First-principles data

Within LDA, CuPt-ordered In0.5Ga0.5Sb is found to have an a-axis lattice constant of 4.425 Å and a c lattice constant of 21.76 Å.
Within PBEsol, the (010) surface of Ca2SnGe (space group Amm2) (9.3 Å film) is found to have a work function of 3.49 eV.
Within LDA, Fe2Co3Ni3 intermetallic (space group Pmmm) is found to have a mean atomic volume of 10.2 Å³ per atom.
the CuPt-type PtAg(11-20) surface (6.9 Å film) was studied in PBE (remark: doubtful), where its electronic DOS in a window of about ±0.2 eV centered on the Fermi energy equals 0.496 states/eV per atom.
Within PBEsol, a neutral antimony antisite on the aluminum site (next to 4 As) in ordered AlP0.4As0.4Sb0.2 (space group Imm2) (30-atom cell, from the pure elements) is found to have a defect formation energy of 2.50 eV.
Within PBEsol, the (100) surface of iron cobalt boride FeCoB2 (space group Pmn21) (4.5 Å film) is found to have an electronic DOS in a window of about ±0.2 eV centered on the Fermi energy of 0.636 states/eV per atom, a spin polarisation of the electronic states near the Fermi level of -43.86 % and a max. atomic spin moment m_s of 1.729 μ_B.
Within PBE, the (100) surface of YNi2Si2 (space group I4/mmm) (6.0 Å film) is found to have a mean nearest-neighbor separation of 2.396 Å, a film thickness t from the outermost nuclear positions of 4.207 Å and a minimum nearest-neighbour distance of 2.221 Å.
Within PBE, the β-Co(111) surface (4.0 Å film) (remark: doubtful) is found to have a work function of 5.15 eV. In experiments on Co (fcc, Fm-3m), the work function is 5 eV.
the wurtzite Si0.5Ge0.5(10-10) surface (space group P63mc) (16.9 Å film, hydrogen-capped) was studied in PBE (remark: doubtful: it includes the strain energy of another functional's geometry), where its γ (relative to bulk and molecular H2) equals 0.248 J m-2.
Within r2SCAN+D3(BJ), a sheet of Zn3CdCl8 (space group R-3m) (1 layer) is found to have a mean nearest-neighbor separation of 2.483 Å, a distance between the outermost atomic planes of 2.795 Å and an a-axis lattice constant of 7.228 Å.
CdZn3S2O2 (space group Amm2) was studied in PBEsol, where its mean interatomic distance between sulfur and its 4 nearest neighbouring atoms equals 2.362 Å.
Within PBEsol, a chlorine-on-sulfur substitution in silver copper sulfide AgCuS (space group Pnma) (1 in 8) is found to have an energy of substitution of 0.60 eV.
Within SevenNet-0 (machine-learned potential), a titanium-on-indium substitution (site 1 of 2) in ordered In0.4Ga0.4Al0.2P (space group Cm) (1 in 6) is found to have an energy of substitution of -1.00 eV.
A nitrogen-on-oxygen substitution (site 1 of 4) in magnesium cadmium copper oxide Mg4CdCuO6 (space group P2/m) (16.7% N) was studied in r2SCAN (remark: doubtful), where its total spin moment per cell equals 2 μ_B.
B3 AlP was studied in r2SCAN, where its mean atomic volume equals 20.5 Å³ per atom.
Within PBEsol, the (001) surface of manganese sulfide MnS2 (space group Pa-3) (5.4 Å film) is found to have a max. atomic spin moment m_s of 2.856 μ_B.
TaNbCN (space group R3m) was studied in LAK, where its electronic DOS in a window of about ±0.4 eV centered on the Fermi energy equals 0.279 states/eV per atom.
Within PBEsol, a neutral Te vacancy (site 2 of 3) in Sn4S4SeTe3 (space group Cm) (24-atom cell) is found to have a mean outward relaxation of the nearest neighbours around the defect of 0.088 Å and a largest host-atom relaxation distance of 0.418 Å.
Within PBEsol, L10 NiPd is found to have a ρ × λ (directional average) of 4.449 10⁻¹⁶ Ω m², a bulk resistivity × MFP, basal plane of 4.417 10⁻¹⁶ Ω m² and a ρ × λ parallel to the c axis of 4.517 10⁻¹⁶ Ω m².
the TiGeSi(010) surface (space group Fdd2) (6.4 Å film) was studied in PBE (remark: doubtful: it includes the strain energy of another functional's geometry), where its surface formation energy equals 1.67 J m-2.
The (100) surface of SiGeN2O (space group P21) (4.8 Å film) was studied in r2SCAN, where its CBM depth below vacuum equals 3.80 eV.
Within LDA, ordered Mg2Sn0.5Ge0.5O2Se2 (space group Cm) is found to have a mean atomic volume of 20.0 Å³ per atom.
A neutral selenium antisite on the tin site (next to 4 S and 2 Se) in ordered ZrSnS2.5Se1.5 (space group Cm) (24-atom cell, from the pure elements) was studied in PBEsol, where its defect formation energy equals 1.61 eV.
The (110) surface of ruthenium zinc boride RuZnB4 (space group Pmm2) (9.8 Å film) was studied in PBE, where its electronic DOS in a window of about ±0.2 eV centered on the Fermi energy equals 0.252 states/eV per atom.
Within PBE, the Ca3BN3(110) surface (space group P4/mmm) (12.6 Å film) is found to have a surface formation energy of 0.58 J m-2.
Within PET-MAD-S 1.6 (machine-learned potential), ordered In0.5Ga0.5Se (space group R3m) (remark: doubtful: it includes the strain energy of another functional's geometry) is found to have a formation enthalpy of -0.66 eV per atom.
The (010) surface of cobalt boride CoB (space group Pnma) (7.6 Å film) was studied in PBEsol, where its mean nearest-neighbor separation equals 1.932 Å, its film thickness t from the outermost nuclear positions equals 6.011 Å and its minimum nearest-neighbour distance equals 1.803 Å.
the double perovskite Ba2YNbO6(110) surface (5.9 Å film) was studied in WC, where its ionisation energy equals 4.81 eV.
hexagonal delafossite ScCuO2 was studied in PBE, where its a-axis lattice constant equals 3.249 Å and its c lattice constant equals 11.46 Å. In the lab, it shows a = 3.223, c = 11.413 Å (delafossite, 2H).
Within revPBE, the (100) surface of TlInBi2 intermetallic (space group Pmma) (9.7 Å film) is found to have a work function of 3.47 eV.
Within PBE, a carbon-on-nitrogen substitution in wurtzite InN (space group P63mc) (5.56% C) (remark: doubtful) is found to have a total spin moment per cell of 0.356 μ_B and a max. atomic spin moment m_s of 0.063 μ_B.
The (110) surface of Sc2CN (space group P4/mmm) (11.5 Å film) was studied in PBEsol, where its electronic DOS in a window of about ±0.2 eV centered on the Fermi energy equals 0.512 states/eV per atom.